Computed values

Task: estimate the rev-vdW-DF2 result for the band of the symmetric Ge-H stretch of GeH3 bonded to Ge (2 modes per cell) at the reacting site after the step Ge2H6(g) → GeH3* + GeH3* (at the two atoms of one dimer (bare Ge and bare Ge)) on otherwise H-covered Si(001)-2×1 (2.4 nm² cell) (remark: not checked against measurements; the product may have lower forms).
Answer: infrared intensity (per cell, field normal to the surface) 55 km/mol

Q: What does rev-vdW-DF2 give for the band of the bend of OH bonded to Si (the lower in wavenumber of 2 such; one mode per cell) at the reacting site before the step O-H* + Hf(OMe)4 → O-Hf(OMe)3* + MeOH on α-cristobalite SiO$_{2}$(101) surface with 4.9 single silanol groups per nm² (in-plane cell area of 1.6 nm²) (remark: not checked against measurements)?
A: The infrared intensity (per cell, field normal to the surface) is 160 km/mol.